At the r2SCAN level, Pd2PbBi in P-6m2 shows a volume of 22.3 Å^3/atom. According to PBEsol, orthorhombic Ni2SiP in Pmn21 has a volume of 11.8 Å^3/atom. According to r2SCAN, monoclinic Rb4WO5 in C2 has a volume of 20.5 Å^3/atom. According to r2SCAN, LuZrS2 in R-3m has a volume of 18.6 Å^3/atom.